According to RPBE on rescaled rev-vdW-DF2 geometries, Pt in place of one Si atom 0.6 Å below the Si-terminated hexagonal MoSi2(10-11) surface (remark: the same calculation in rev-vdW-DF2 missed its lab check on pure metals) has an E_f(Pt_Si) with respect to solid Pt and Si of 0.15 eV and a segregation energy relative to the equivalent site 4.5 Å below the surface (negative if this site is favored) of -1.11 eV.